Computed values

compound & theory & result \\
\hline
Cd-doped Al₁₂Ga₂₄N₃₆ & HSE06 with charge correction, and PBE+U band edges corrected to HSE06 & EPL 2.83 eV \\
Hg–O in Al9Ga27N36 & VASP (PBE+U) & EPL 2.98 eV; Cn,rad 3.83 10⁻¹³ cm³/s \\